Calculations on MgCdPI (P3m1) (+0.5% biaxial strain in the (0001) plane) with DFT-LDA yield an energy relative to the unstrained cell of 0.447 meV/atom and a mean in-plane stress, positive in tension of 0.546 GPa.

With PET-OMat-S (machine-learned potential), we obtain for orthorhombic MgGeN2 (Pna21) (+3% uniaxial strain along [010], other dimensions held) an energy relative to the unstrained cell of 8.152 meV/atom and a uniaxial stress, positive in tension of 6.983 GPa.

With PET-OMAD-S (machine-learned potential), we obtain for HfGeSi4N8 (R3m) (-1% biaxial strain in the (10-10) plane) an energy relative to the unstrained cell of 3.338 meV/atom and a mean in-plane stress, positive in tension of -5.767 GPa.

Calculations on Si2GeSn (P-4m2) (+2.4% biaxial strain in the (001) plane) with PET-OMat-S (machine-learned potential) yield an energy relative to the unstrained cell of 9.266 meV/atom and a mean in-plane stress, positive in tension of 2.434 GPa.

With SevenNet-l3i5 (machine-learned potential), we obtain for the cobalt platinum germanide CoPt3Ge4 (Pm) (+1.5% biaxial strain in the (001) plane) an energy relative to the unstrained cell of 2.795 meV/atom and a mean in-plane stress, positive in tension of 1.820 GPa.

With rigid-ion Morse (force field), we obtain for Mg2SiO4 (P-3m1) (-1.5% biaxial strain in the (10-10) plane) an energy relative to the unstrained cell of 3.553 meV/atom and a mean in-plane stress, positive in tension of -3.543 GPa.

Calculations on Cs2IBr (Fm-3m) (-1.6% biaxial strain in the (001) plane) with GGA-PBEsol yield an energy relative to the unstrained cell of 2.191 meV/atom and a mean in-plane stress, positive in tension of -0.504 GPa.

Calculations on an atomically thin sheet of WSSe (+2% biaxial strain in its plane) with GGA-PBE yield an energy relative to the unstrained cell of 11.13 meV/atom and a mean in-plane stress, positive in tension of 2.938 N/m.

With MACE-MPA-0 (machine-learned potential), we obtain for Fe3Co4PtPd4 (Pmm2) (-0.75% biaxial strain in the (010) plane) an energy relative to the unstrained cell of 1.146 meV/atom and a mean in-plane stress, positive in tension of -1.852 GPa.

Calculations on γ-GaSe (R3m) (+3% biaxial strain in the (0001) plane) with vdW-DF-cx yield an energy relative to the unstrained cell of 13.32 meV/atom and a mean in-plane stress, positive in tension of 2.657 GPa.

With GGA-PBEsol, we obtain for In2PAs (R3m) (+3% biaxial strain in the (0001) plane) an energy relative to the unstrained cell of 17.69 meV/atom and a mean in-plane stress, positive in tension of 3.399 GPa.

With PET-OMat-S (machine-learned potential), we obtain for Ga2NP (P3m1) (-3% biaxial strain in the (0001) plane) an energy relative to the unstrained cell of 19.12 meV/atom and a mean in-plane stress, positive in tension of -6.446 GPa.

With CHGNet 0.3.0 (machine-learned potential), we obtain for Al2PSb (P3m1) (-3% uniaxial strain along [11-20]) an energy relative to the unstrained cell of 2.633 meV/atom and a uniaxial stress, positive in tension of -1.044 GPa.

Calculations on cubic perovskite SrSnO3 (+1% uniaxial strain along [001]) with rev-vdW-DF2 yield an energy relative to the unstrained cell of 1.003 meV/atom and a uniaxial stress, positive in tension of 2.266 GPa.

Calculations on Ge5Si3 (P3m1) (-1.2% biaxial strain in the (0001) plane) with Tersoff (force field) yield an energy relative to the unstrained cell of 3.893 meV/atom and a mean in-plane stress, positive in tension of -2.447 GPa.

Calculations on SiO2 (Cc) (+1.2% shear strain between [100] and [010]) with PET-OMat-S (machine-learned potential) yield an energy relative to the unstrained cell of 0.245 meV/atom and a shear stress of 0.385 GPa.